First-principles data

compound & case & theory & remark & result \\
\hline
α-cristobalite SiO$_2$(101) with an F coverage of 4.9 nm⁻² & etch step (*O)SiF3 + Cl(g) → *O• + SiClF3(g) (Cl• breaking the last Si-O back bond, from the Si side; once the site has reacted with 2 HF), periodic surface cell, 1.63 nm² in area & transition-state theory on r²SCAN+rVV10 & this method missed its lab check on barriers; semilocal DFT tends to lower or remove radicals' barriers; the products lie above the transition state; without the halogen atom's spin-orbit coupling & log10 of the reaction rate per free site (s⁻¹) from the gas at 1 Torr and 25 °C -14.6; log10 of the reaction rate per free site (s⁻¹) from the gas at 1 Torr and 250 °C -6.6; log10 of the reaction rate per free site (s⁻¹) from the gas at 1 Torr and 600 °C -2.2 \\
H-Ge(111) surface with each top Ge atom singly terminated & etch step (*Ge)2GeF2 + HCl(g) → (*Ge)GeClF2 + *GeH (HCl breaking the Ge-Ge back bond; once the site has reacted with 1 HF), simulation box with 1.25 nm² in-plane area & transition-state theory on rev-vdW-DF2//r²SCAN+rVV10 & r2SCAN+rVV10 missed its lab check on barriers & log10 of the reaction rate per free site in s⁻¹ from the gas phase at 1 Torr and 25 °C -17.2; log10 of the reaction rate per free site in s⁻¹ from the gas phase at 1 Torr and 250 °C -8.6; log10 of the reaction rate per free site in s⁻¹ from the gas phase at 1 Torr and 600 °C -3.9; decadic logarithm of the barrier-crossing rate constant in s⁻¹ from the adsorbed state at 25 °C -12.2; decadic logarithm of the barrier-crossing rate constant in s⁻¹ from the adsorbed state at 250 °C -1.8; decadic logarithm of the barrier-crossing rate constant in s⁻¹ from the adsorbed state at 600 °C 3.8 \\
clean (0001)-oriented α-Al$_2$O$_3$ slab & etch step CH3Cl(g) → CH3 (on 1 O) + Cl (on 1 Al), with the surface's O-Al and O-Al formed (CH3Cl breaking its C-Cl bond), periodic surface cell, 1.37 nm² in area & transition-state theory on r²SCAN+rVV10 & not checked against measurements & log10 of the reaction rate per free site (s⁻¹) from the gas at 1 Torr and 250 °C -0.9; log10 of the reaction rate per free site (s⁻¹) from the gas at 1 Torr and 600 °C 0.1; common logarithm of the elementary-step rate constant in s⁻¹ at 25 °C, referenced to the adsorbed state -6.8; common logarithm of the elementary-step rate constant in s⁻¹ at 250 °C, referenced to the adsorbed state 1.2; common logarithm of the elementary-step rate constant in s⁻¹ at 600 °C, referenced to the adsorbed state 5.5 \\
Cl-terminated Si$_{0.5}$Ge$_{0.5}$(100)-(2×1) with one Cl per dimer atom & etch step Cl2(g) → Cl (held as an anion, near the surface but with no covalent bond to it) + Cl (on a further Ge and a further Si), with the surface's Ge-Si parted (the first reaction of Cl2 near the Si-Ge back bond of (*Ge)2(*GeCl)SiCl), near the site: one Ge that starts bonded to Si at 2.38, Ge at 2.44, Ge at 2.44 and Ge at 2.45 Å, 1.22 nm² cell & transition-state theory on rev-vdW-DF2//r²SCAN+rVV10 & r2SCAN+rVV10 missed its lab check on barriers; another bond may react more easily; one random arrangement of the alloy & log10 of the reaction rate per free site in s⁻¹ from the gas phase at 1 Torr and 25 °C -1.7; log10 of the reaction rate per free site in s⁻¹ from the gas phase at 1 Torr and 250 °C 0.0; log10 of the reaction rate per free site in s⁻¹ from the gas phase at 1 Torr and 600 °C 1.1; decadic logarithm of the barrier-crossing rate constant in s⁻¹ from the adsorbed state at 25 °C 4.7; decadic logarithm of the barrier-crossing rate constant in s⁻¹ from the adsorbed state at 250 °C 7.7 \\
(2×1) Si(100) with one chlorine atom chemisorbed on each atom of the surface dimers & etch step Cl2(g) → Cl (held as an anion, near the surface but with no covalent bond to it) + Cl (on the site's neighbour Si and the site's own Si), with the surface's Si-Si (the named bond) parted (the first reaction of Cl2 near the Si-Si back bond of (*Ge)(*Si)SiCl2; once the site has reacted with 1 Cl2; Ge in place of one of the site's Si neighbours), simulation box with 1.18 nm² in-plane area & transition-state theory on RPBE//r²SCAN+rVV10 & r2SCAN+rVV10 missed its lab check on barriers; another bond may react more easily; includes the strain of a crowded layer & log10 of the reaction rate per free site in s⁻¹ from the gas phase at 1 Torr and 25 °C -23.6; log10 of the reaction rate per free site in s⁻¹ from the gas phase at 1 Torr and 250 °C -12.3; log10 of the reaction rate per free site in s⁻¹ from the gas phase at 1 Torr and 600 °C -6.2 \\